First-principles data

When a (11-20) film of BaMoF6 (about 11 Å thick (on the ordered crystal's own axes), with Cl for the outermost F) is calculated with DFT-r2SCAN, the magnetic moment is 0.25 μ_B/atom.
We ran DFT-PBEsol on zircon-type gadolinium orthovanadate(100) surface (10.8 Å thick layer) and found that its magnetic moment is 1.17 μ_B/atom.